{"compound": "MoW₃", "space_group": "No. 166", "method": "DFT (PBE)", "volume [Å³ per atom]": 16.1}
{"compound": "Ge3Si5", "space_group": "Amm2", "system": "+1% biaxial strain in the (100) plane", "method": "DFT (r2SCAN)", "hole mass (harmonic mean over directions) [m_e]": 0.165}
{"compound": "InLiS₂", "space_group": "No. 47", "method": "PET-OMAD-S (machine-learned potential)", "formation energy [eV per atom]": -0.61}
{"compound": "Ga₃InSb₄", "space_group": "No. 160", "method": "DFT (PBE)", "volume [Å³ per atom]": 31.7}